{"compound": "BP", "system": "(110) thin film, roughly 8 Å in thickness, outermost P sites occupied by As", "method": "HSE06@PBE", "VBM depth below vacuum [eV]": 5.59}
{"compound": "TiTaRu2", "space_group": "P4/mmm", "system": "(110) surface, 6.5 Å film", "method": "DFT (PBEsol)", "remark": "doubtful", "D(E) averaged from about 0.2 eV below to about 0.2 eV above EF [states/eV per atom]": 0.769}
{"compound": "Y2Sc2InN5", "space_group": "I4/mmm", "method": "DFT-LDA", "remark": "doubtful: it includes the strain energy of another functional's geometry", "formation energy [eV per atom]": -1.76}
{"compound": "Mg3ZnSeS3", "space_group": "Amm2", "method": "DFT (PBEsol)", "highest Γ-point phonon frequency of the simulation cell [cm⁻¹]": 344.5}